First-principles data

compound	case	functional	remark	result
wet-etch step in which aqueous F⁻ breaks the Si-N bond of the SiCN cluster model Si(NH$_{2}$)$_{3}$-NHCH$_{3}$	associative pathway, 3 additional explicit waters, etchant concentration 1 mol/L	ωB97M-V/SMD//B3LYP-D4	this method missed its lab check; in ωB97M-V/SMD it lies below a neighboring minimum, so is no barrier from that side	Gibbs energy of the second transition state relative to the separated reactants (H transfer, 25 °C) 53.2 kJ/mol
H$_{2}$PO$_{4}$⁻-assisted hydrolysis of the Si–N bond in Si(OH)$_{3}$-N(SiH$_{3}$)$_{2}$ (a silicon nitride cluster model) in aqueous solution	associative pathway, 3 additional explicit waters, etchant concentration 1 mol/L	ωB97M-V/C-PCM//B3LYP-D4	this method missed its lab check; in ωB97M-V/SMD it lies below a neighboring minimum, so is no barrier from that side	Gibbs energy of the second transition state relative to the separated reactants (Si-N breaks and H transfer, 25 °C) 61.6 kJ/mol
aqueous cleavage of the Si-Si bond of SiF-Si at a corner of a ten-atom cage cut from silicon and capped with H, as on a (111) face (a cluster model of silicon) by HF	associative pathway, 3 additional explicit waters, etchant concentration 1 mol/L	PBE0-D3(BJ)/SMD//B3LYP-D4	this method missed its lab check; no saddle was found, so a constrained structure stands in for it	Gibbs energy of the second transition state relative to the separated reactants (Si-Si breaks, 25 °C) 102.9 kJ/mol
wet-etch step in which HF in water breaks the Si-O bond of the SiO$_{2}$ cluster model Si(OSiH$_{3}$)F$_{2}$-OSiH$_{3}$	associative pathway, 2 additional explicit waters, etchant concentration 1 mol/L	ωB97M-V/C-PCM//B3LYP-D4	this method missed its lab check; in ωB97M-V/SMD it lies below a neighboring minimum, so is no barrier from that side	Gibbs energy of the second transition state relative to the separated reactants (H transfer, 25 °C) 43.9 kJ/mol; Gibbs energy of the third transition state relative to the separated reactants (Si-O breaks, 25 °C) 45.3 kJ/mol
aqueous cleavage of the Si-O bond of Si(OSi(OH)3)F2-OSi(OH)3 (a cluster model of SiO2) by water	in neat water with 3 additional explicit waters, associative route	LC-ωPBE-D3(BJ)/SMD//B3LYP-D4	this method missed its lab check; in ωB97M-V/SMD it lies below a neighboring minimum, so is no barrier from that side	Gibbs energy of the second transition state relative to the separated reactants (H transfer, 25 °C) 21.3 kJ/mol
ethylenediamine-mediated aqueous-phase reaction of H2O with the silicon cluster model Si(SiH$_{3}$)F$_{2}$-SiH$_{3}$ that breaks the Si–Si bond	associative pathway, 3 additional explicit waters, etchant concentration 1 mol/L	ωB97M-V/SMD//B3LYP-D4	this method missed its lab check; in ωB97M-V/SMD it lies below a neighboring minimum, so is no barrier from that side	Gibbs energy of the second transition state relative to the separated reactants (H transfer, 25 °C) -16.4 kJ/mol
the aqueous cleavage of the Si-O bond of Si(OSiH3)3-OSiH3 (a cluster model of SiO2) by HF2⁻	3 further explicit waters, etchant at 1 mol/L, associative path	r²SCAN-D4/SMD//B3LYP-D4	this method missed its lab check; the vibrations don't confirm a saddle	Gibbs energy of the second transition state relative to the separated reactants (H transfer, 25 °C) 39.4 kJ/mol
wet-etch step in which aqueous F⁻ breaks the B-N bond of the SiBN cluster model B(OH)$_{2}$-NHSiH$_{3}$	associative pathway, 3 additional explicit waters, etchant concentration 1 mol/L	LC-ωPBE-D3(BJ)/SMD//B3LYP-D4	this method missed its lab check; in ωB97M-V/SMD it lies below a neighboring minimum, so is no barrier from that side	Gibbs energy of the second transition state relative to the separated reactants (H transfer, 25 °C) 66.5 kJ/mol
Si–O bond cleavage in Si(OH)$_{3}$-OAl(OH)$_{2}$(H$_{2}$O) (aluminum silicate cluster model) by HF in aqueous solution	associative pathway, 3 additional explicit waters, etchant concentration 1 mol/L	r²SCAN-D4/SMD//B3LYP-D4	this method missed its lab check; in ωB97M-V/SMD it lies below a neighboring minimum, so is no barrier from that side; includes the metal's uptake of water; the metal may hold too few waters; forms with a further bridge, which can be much lower, were left out	Gibbs energy of the second transition state relative to the separated reactants (2 H transfers, 25 °C) 10.2 kJ/mol
NH$_{3}$-mediated hydrolysis of the Si–Cl bond on halogen-etched silicon in aqueous media (cluster model: Si(SiH$_{3}$)$_{3}$–Cl)	associative pathway, 3 additional explicit waters, etchant concentration 1 mol/L	ωB97M-V/C-PCM//B3LYP-D4	this method missed its lab check; in ωB97M-V/SMD it lies below a neighboring minimum, so is no barrier from that side	Gibbs energy of the second transition state relative to the separated reactants (Si-Cl breaks and 2 H transfers, 25 °C) 14.0 kJ/mol
aqueous oxidation of the Si-C bond of Si(OH)3-CH2SiH3 (a cluster model of SiC or SiCO) by H2SO5	3 additional explicit water molecules, 1 M preassociated etchant, stepwise oxidation	ωB97M-V/SMD//B3LYP-D4	this method missed its lab check; probably too high, as this functional overestimates saddles with a long O-O bond	Gibbs energy of the second transition state relative to the separated reactants (C-O forms, Si-C breaks, O-O breaks and H transfer, 25 °C) 148.5 kJ/mol
the aqueous cleavage of the Sn-O bond of Sn(OH)3-OSn(OH)3 (a cluster model of SnO2) by H3PO4	3 further explicit waters, etchant at 1 mol/L, a path on which the metal first binds the new group	r²SCAN-D4/SMD//B3LYP-D4	this method missed its lab check; in ωB97M-V/SMD it lies below a neighboring minimum, so is no barrier from that side; includes the metal's uptake of water; the metal may hold too few waters; forms with a further bridge, which can be much lower, were left out	Gibbs energy of the second transition state relative to the separated reactants (2 H transfers, 25 °C) -69.9 kJ/mol; Gibbs energy of the third transition state relative to the separated reactants (Sn-O breaks, 25 °C) -70.9 kJ/mol